- Ge3Si [P-3m1, no. 164], (11-20) biaxial strain, ε = +1%: LDA strain perpendicular to the (11-20) plane -0.480 %
- Ga2AlPAs2 [P3m1], +0.75% biaxial strain in the (11-20) plane: r2SCAN strain perpendicular to the (11-20) plane -0.388 %